Computed values

| crystal | space group | case | theory | remark | formation energy [eV] |
|---|---|---|---|---|---|
| NiAs-type nickel polonide | - | neutral Po-site vacancy (V$_{\mathrm{Po}}$), Ni-rich environment, 32 atoms per supercell | HSE06 hybrid DFT | doubtful: it includes the strain energy of another functional's geometry | 1.5 |
| hexagonal Sc$_{3}$Hf$_{3}$MnBi$_{2}$ | P$\bar{6}$2m | neutral Bi-site vacancy (V$_{\mathrm{Bi}}$), supercell size: 27 atoms, reference: pure elements | mBEEF | doubtful: it includes the strain energy of another functional's geometry | 3.1 |
| tetragonal ordered MoGe$_{0.75}$Si$_{1.25}$ | P4mm | neutral Mo-on-Ge antisite defect (Mo$_{\mathrm{Ge}}$) (site 3 of 3), supercell size: 48 atoms, reference: pure elements | DFT-LDA | doubtful: it includes the strain energy of another functional's geometry | 2.6 |
| trigonal Cd$_{2}$HgTe$_{3}$ | P3m1 | neutral H interstitial (H$_{\mathrm{i}}$), supercell size: 36 atoms, reference: pure elements | r2SCAN meta-GGA | doubtful | 1.5 |
| monoclinic ordered PbS$_{0.25}$Se$_{0.75}$ | P2$_{1}$/m | neutral S-site vacancy (V$_{\mathrm{S}}$), supercell size: 32 atoms, reference: pure elements | PET-MAD-S 1.6 (machine-learned potential) | - | 2.7 |
| triclinic Sc$_{2}$Bi$_{3}$SbTe$_{9}$ | P1 | neutral Te-site vacancy (V$_{\mathrm{Te}}$) (site 6 of 9), supercell size: 30 atoms, reference: pure elements | r²SCAN+D3(BJ) | - | 2.2 |
| Ga5P3As2 | Imm2 | neutral P vacancy (site 2 of 2), 50-atom cell, from the pure elements | DFT (PBEsol) | doubtful | 3.4 |
| tetragonal Sc$_{4}$ZrAg$_{3}$ | P4/mmm | neutral Ag-site vacancy (V$_{\mathrm{Ag}}$) (14-fold site), supercell size: 32 atoms, reference: pure elements | r2SCAN meta-GGA | - | 1.5 |
| trigonal Mg$_{3}$RhPt$_{2}$ | P$\bar{3}$m1 | neutral Rh-site vacancy (V$_{\mathrm{Rh}}$), supercell size: 48 atoms, reference: pure elements | HSE06 hybrid DFT | doubtful: it includes the strain energy of another functional's geometry | 1.4 |
| orthorhombic Pb$_{6}$Se$_{5}$Te | Pmmm | neutral Te-on-Se antisite defect (Te$_{\mathrm{Se}}$) (site 3 of 3), supercell size: 24 atoms, reference: pure elements | HSE06 hybrid DFT | doubtful: it includes the strain energy of another functional's geometry | 0.3 |
| rhombohedral Mg$_{2}$Y$_{3}$CrS$_{8}$ | R$\bar{3}$m | neutral S-site vacancy (V$_{\mathrm{S}}$) (next to 1 Mg and 3 Y), supercell size: 28 atoms, reference: pure elements | r²SCAN+rVV10 | - | 4.8 |
| rhombohedral Sc$_{4}$RuCu$_{2}$Ga | R$\bar{3}$m | neutral Ga-on-Sc antisite defect (Ga$_{\mathrm{Sc}}$) (next to 4 Cu, 1 Ga, 3 Ru and 6 Sc), supercell size: 32 atoms, reference: pure elements | SevenNet-0 (machine-learned potential) | - | 0.3 |
| tetragonal Y$_{2}$AgGa$_{9}$ | P4/mmm | neutral Ga-site vacancy (V$_{\mathrm{Ga}}$) (site 3 of 4), supercell size: 24 atoms, reference: pure elements | PET-OMat-S (machine-learned potential) | - | 0.8 |
| Al7P5As2 | Cm | neutral Al vacancy (site 1 of 7), 42-atom cell, from the pure elements | PBEsol+D3(BJ) | doubtful: it includes the strain energy of another functional's geometry | 5.4 |
| orthorhombic Pd$_{6}$Cu$_{5}$Ge | Immm | neutral Pd-on-Cu antisite defect (Pd$_{\mathrm{Cu}}$) (next to 6 Cu and 8 Pd), supercell size: 24 atoms, reference: pure elements | optPBE-vdW | doubtful: it includes the strain energy of another functional's geometry | 0.5 |
| SrMoNiP2 | I-4m2 | neutral P vacancy, 25-atom cell, from the pure elements | DFT (PBEsol) | - | 3.7 |